Simulation summary

| compound | system | functional | remark | optical effective mass (undoped host with as many holes in rigid bands) [m_e] | unscreened plasma energy (undoped host with as many holes in rigid bands) [eV] |
|---|---|---|---|---|---|
| 2H-WSe2 (P63/mmc) with Ta on 12.5% of the W sites (2.0×10²¹ cm⁻³) | bulk layered crystal, periodic array of neutral dopants, at the undoped r2SCAN+rVV10 lattice, no spin-orbit coupling | HSE06 on r2SCAN+rVV10 geometries | this method missed its lab check | 0.838 | 1.82 |